Simulation summary

compound; space group; case; functional; remark; surface energy γ [J/m^2]; measured
(100)-oriented ordered W0.5Mo0.5N surface; Pnnm, #58; 9.9 Å slab; GGA-PBE; -; 1.88; -
(100)-oriented t-zirconium oxide surface; -; 3.6 Å slab; revTPSS; doubtful: it includes the strain energy of another functional's geometry; 0.91; ZrO2 (tetragonal, P42/nmc): mean surface energy 0.9 J/m² (powder, nanostructure, surface enthalpy, nanocrystalline, area from XRD crystallite size, oxide melt solution calorimetry)
stishovite (silicon dioxide); P42/mnm, #136; (100) facet, 10.6 Å slab; MS2; doubtful: it includes the strain energy of another functional's geometry; 1.37; SiO2 (amorphous, fused silica): mean surface energy 0.3 J/m² (approximate, solid-vapour)
(010)-oriented ordered Ta0.5Nb0.5As0.5P0.5 surface; Imm2, #44; 3.4 Å slab; PET-OMat-S (machine-learned potential); -; 1.80; -
(110)-oriented half-Heusler yttrium platinum bismuth surface; -; 7.2 Å slab; GGA-PBEsol; doubtful: it includes the strain energy of another functional's geometry; 1.18; -
(100)-oriented Ni2AlAs surface; Pmn21, #31; 7.0 Å slab; GGA-PBEsol; doubtful: it includes the strain energy of another functional's geometry; 1.66; -
PdNiGeSi; Pmn21; (010) surface, 17.2 Å film; r²SCAN; -; 1.45; -
(11-20)-oriented ordered Hf0.75Zr0.25N surface; R-3m, #166; 4.8 Å slab; GGA-PBE; -; 2.73; -